{"formula": "MgLa2", "sg": "Cmcm", "case": "(001) surface, 11.4 Å film", "xc": "SCAN+rVV10", "calculated electronic band gap [eV]": 0.00}
{"formula": "CdFrP", "sg": "P4/nmm, tetragonal", "xc": "PET-MAD-S 1.6+D3(BJ) (machine-learned potential)", "remark": "without LO-TO splitting", "highest Γ-point phonon frequency [cm^-1]": 255}
{"formula": "(001) PtPdAs4 surface", "sg": "P21/c, monoclinic", "case": "9.0 Å thick layer", "xc": "PBEsol", "work function Φ [eV]": 5.01}
{"formula": "Zn6S3Se2Te", "sg": "Cm, monoclinic", "case": "Sb atom occupying a S lattice site (site 2 of 3), 1 out of 9", "xc": "r2SCAN", "ΔE_sub [eV]": 2.85}
{"formula": "6H-BaRuO3", "sg": "P63/mmc", "xc": "optB86b-vdW", "remark": "doubtful: it includes the strain energy of another functional's geometry", "ΔEf [eV per atom]": -2.06}
{"formula": "LiUN2", "sg": "I41/amd", "case": "O substituting for N, 1 in 16", "xc": "PBEsol", "lattice constant a [Å]": 4.330, "cell parameter along the c axis [Å]": 11.02, "avg. dopant–NN distance (5 neighbors) [Å]": 2.257, "per-atom volume change ΔV/V0 [%]": 0.360}
{"formula": "(0001) ZnLi2Si surface", "sg": "P63/mmc, hexagonal", "case": "4.1 Å thick layer", "xc": "r2SCAN+D3(BJ)", "electron affinity (EA) [eV]": 1.68}
{"formula": "NiSe2O5", "sg": "C2/c, monoclinic", "case": "Fe atom occupying a Ni lattice site, 1 out of 4", "xc": "BEEF-vdW", "total spin moment per cell [μ_B]": 2.046, "largest atomic spin magnetic moment [μ_B]": 3.610}
{"formula": "CoIrRu", "sg": "I4mm, tetragonal", "case": "In atom occupying a Ru lattice site, 1 out of 9", "xc": "HSE06", "largest atomic spin magnetic moment [μ_B]": 2.276}
{"formula": "(11-20) Zn2MgSrSi2 surface", "sg": "P-3m1, trigonal", "case": "8.4 Å thick layer", "xc": "HSE06", "remark": "doubtful", "calculated electronic band gap [eV]": 0.26}
{"formula": "(11-20) MoTa2 surface", "sg": "P-3m1, trigonal", "case": "9.1 Å thick layer", "xc": "HSE06", "remark": "doubtful: it includes the strain energy of another functional's geometry", "γ_surf [J/m²]": 2.75}
{"formula": "VTi2B2", "sg": "P4/mbm, tetragonal", "case": "neutral Ti-on-vanadium antisite, relative to the pure elements, supercell of 30 atoms", "xc": "r2SCAN", "defect formation enthalpy ΔHf [eV]": 0.31}
{"formula": "(11-20) SnAg6Mg8 surface", "sg": "R-3, rhombohedral", "case": "8.0 Å thick layer", "xc": "MACE-MPA-0 (machine-learned potential)", "γ_surf [J/m²]": 0.68}
{"formula": "Ir5CrMo2", "sg": "Amm2, orthorhombic", "xc": "r2SCAN", "lattice constant a [Å]": 4.347, "lattice constant b [Å]": 5.454, "cell parameter along the c axis [Å]": 9.528}
{"formula": "NiIn2", "sg": "Fddd", "xc": "PET-OMat-S (machine-learned potential)", "compression modulus [GPa]": 78}
{"formula": "NbTa7C8", "sg": "P2/m, monoclinic", "case": "Si atom occupying a C lattice site (site 4 of 4), 1 out of 16", "xc": "PBEsol", "near-Fermi-level density of states (DOS, window half-width ≈ 0.4 eV) [states/eV per atom]": 0.316}
{"formula": "(110) GaCoRhFe surface", "sg": "F-43m, cubic", "case": "6.2 Å thick layer", "xc": "r2SCAN", "magnetic moment [μ_B/atom]": 1.30}
{"formula": "Sn8Cu2AuPd3", "sg": "Pm, monoclinic", "xc": "r2SCAN+D3(BJ)-ATM", "remark": "doubtful: it includes the strain energy of another functional's geometry", "ΔEf [eV per atom]": -0.23}
{"formula": "TiAl3-type InPd3", "case": "Tl atom occupying an In lattice site, 1 out of 8", "xc": "r2SCAN+SOC", "remark": "doubtful: it includes the strain energy of another functional's geometry", "ΔE_sub [eV]": 0.98}
{"formula": "Ta2Hf5C7", "sg": "C2/m, monoclinic", "case": "neutral C monovacancy (site 1 of 4), relative to the pure elements, supercell of 42 atoms", "xc": "HSE06", "remark": "doubtful: it includes the strain energy of another functional's geometry", "defect formation enthalpy ΔHf [eV]": 1.25}
{"formula": "RuIr2Co", "sg": "P4/mmm", "case": "(110) surface, 3.8 Å film", "xc": "MACE-MPA-0 (machine-learned potential)", "γ_surf [J/m²]": 2.65}
{"formula": "ZnAu2MgBa", "case": "(100)-oriented slab, ca. 9 Å thick, outermost gold exchanged for palladium", "xc": "PBEsol", "work function Φ [eV]": 3.32}
{"formula": "Ru5RhPt2", "sg": "P3m1", "xc": "PET-OMAD-S (machine-learned potential)", "elastic constant C44 [GPa]": 81.23, "ν_VRH": 0.320, "polycrystalline P-wave velocity [km s⁻¹]": 5.577, "S-wave velocity of the polycrystalline material [km s⁻¹]": 2.867, "elastic-constant Debye temperature TD [K]": 399.0}
{"formula": "CdRaSbF", "sg": "P4/nmm, tetragonal", "case": "As atom occupying a Sb lattice site, 1 out of 8", "xc": "HSE12s", "calculated maximum bandgap in the neighbourhood of the Fermi energy [eV]": 0.832, "calculated energy of the lowest unoccupied state relative to the highest occupied state [eV]": 0.832}
{"formula": "KV2Cl6", "sg": "P-31m", "xc": "SevenNet-0 (machine-learned potential)", "compression modulus [GPa]": 17}
{"formula": "(001) GdS2 surface", "sg": "P21/c, monoclinic", "case": "11.6 Å thick layer", "xc": "HISS", "magnetic moment [μ_B/atom]": 2.33}
{"formula": "Fe2NbZrAsP", "sg": "Pmn21, orthorhombic", "xc": "PET-OMat-S (machine-learned potential)", "Voigt–Reuss–Hill shear modulus [GPa]": 98.00, "E_VRH [GPa]": 252.8, "highest Γ-point phonon frequency of the simulation cell [cm^-1]": 383.1, "mixing energy relative to ZrNbFe2P2 and ZrNbFe2As2 in the Pmn21 structure [meV atom⁻¹]": 8.405, "ν_VRH": 0.290, "polycrystalline P-wave velocity [km s⁻¹]": 6.465}
{"formula": "L12 Co3Ta", "sg": "Pm-3m, cubic", "case": "Zr atom occupying a Co lattice site, 1 out of 24", "xc": "PBEsol", "near-Fermi-level density of states (DOS, window half-width ≈ 0.4 eV) [states/eV per atom]": 1.046}
{"formula": "CuMnLi14O9", "sg": "P3, trigonal", "xc": "PET-OMat-S (machine-learned potential)", "compression modulus [GPa]": 78}
{"formula": "Ge2ZrF8", "sg": "C2/m, monoclinic", "case": "atomically thin sheet, 3 ML", "xc": "vdW-DF2", "remark": "doubtful", "CBM effective mass [m_e]": 1.72}
{"formula": "Ba2Pt5Ga4", "sg": "Fmmm", "case": "neutral Pt vacancy (site 2 of 3), 33-atom cell", "xc": "SOGGA", "near-Fermi-level density of states (DOS, window half-width ≈ 0.4 eV) [states/eV per atom]": 0.428}
{"formula": "Rh3TiZr2", "sg": "Immm, orthorhombic", "case": "neutral Rh-on-Zr antisite, relative to the pure elements, supercell of 36 atoms", "xc": "PBEsol", "defect formation enthalpy ΔHf [eV]": 1.67}